First-principles data

Q: What does PET-OMat-S (machine-learned potential) give for Sc2SSe2 (space group Immm)?
A: The Hill shear modulus is 32.42 GPa, the isotropic Young's modulus in the Voigt–Reuss–Hill (VRH) scheme is 80.98 GPa and the Poisson's ratio (Voigt–Reuss–Hill average) is 0.249.

Task: estimate the SCAN+rVV10 result for an atomically thin sheet of monoclinic ZrTe3 (zirconium tritelluride) (space group P2_1/m) (thickness of 2 layers).
Answer: N(E) within ~0.2 eV of EF 0.264 states/eV per atom

Task: estimate the HSE06 result for In_Ca in rutile-type calcium chloride (1-in-8 replacement) (remark: doubtful: a hybrid seldom loses a moment, so this one has probably kept a false state from its start).
Answer: calculated largest Eg near the Fermi energy 3.368 eV, calculated energy gap between occupied and unoccupied states 0.000 eV, total magnetization of the cell 0.000 Bohr magnetons and largest single-site spin moment (m_max) 0.000 Bohr magnetons
Experimentally, undoped CaCl2 (Pnnm) has a band gap of 10.5 eV (single crystal, XPS and quantum yield).

Task: estimate the LDA result for the (1 0 0) facet of cubic Rb2MnHgCl6 (space group Fm-3m) (14.4 Å thick layer) (remark: not the ground state).
Answer: largest single-site spin moment (m_max) 4.493 Bohr magnetons

Q: What does r²SCAN0 give for orthorhombic Ba2CuF6 (space group Cmce)?
A: The net spin moment is 0.11 μB/atom.

Q: What does WC give for H_i^0 in hexagonal LaH3O3 (28-site supercell, all Δμ = 0 relative to the elemental phases) (remark: doubtful: it includes the strain energy of another functional's geometry)?
A: The defect formation energy is 1.49 eV.

Q: What does r²SCAN+D3(BJ)-ATM+SOC give for the (1 0 0) facet of monoclinic Rb5H3Cl2 (space group C2/m) (6.2 Å thick layer)?
A: The valence band maximum below the vacuum level is 3.62 eV.

Task: estimate the PBEsol+DMFT result for Mn_Zn in B3 zinc oxide (1-in-27 replacement).
Answer: maximum dynamically screened moment of a d shell in the paramagnetic state 4.811 Bohr magnetons and largest equal-time local magnetic moment of any d shell 4.830 Bohr magnetons

Q: What does MACE-MPA-0 (machine-learned potential) give for monoclinic Pd3Cu7 (space group C2/m)?
A: The lowest ω_opt(Γ) (< 0 if imaginary) is 76.71 1/cm.

Task: estimate the r2SCAN result for V_Tl^0 in monoclinic LiTl2SbCl6 (space group C2/m) (30-site supercell, all Δμ = 0 relative to the elemental phases).
Answer: defect formation energy 2.39 eV

Task: estimate the r²SCAN+rVV10 result for Ni_Co in monoclinic RuCo2CuAl4 (space group C2/m) (1-in-8 replacement).
Answer: ΔE_sub -0.19 eV

Task: estimate the LDA result for an atomically thin sheet of orthorhombic WReO6 (space group Amm2) (thickness of 2 layers) (remark: doubtful).
Answer: workfunction 6.08 eV